Calculated properties

## AgTlSe2 (Pna21, #33), neutral vacant Ag site, Ag-rich
r²SCAN+rVV10 results
defect formation energy: 0.82 eV

## In4PtCa (Cmcm, #63)
r2SCAN results
bulk modulus: 67 GPa

## Ca2BeZn3P4 (P21/m)
r2SCAN results
volume: 18.2 Å³/atom

## Pb3Ti2W2O13 (Fmm2)
G0W0@r²SCAN results
computed band gap by G0W0: 2.06 eV

## Ga6Sr5O14 (P21/c, #14)
HSE06 results
computed least direct gap: 4.76 eV

## WHf3C4 (P63/mmc, #194), (10-12)-oriented surface
r2SCAN results
remark: perhaps lowered by a distortion
surface energy: 2.91 J/m2

## GaInPd10As2 (P4/mmm, #123)
r2SCAN results
bulk modulus: 165 GPa

## ZnLa2O2Te2 (P42/nmc, #137)
r²SCANh results
volume: 23.7 Å³/atom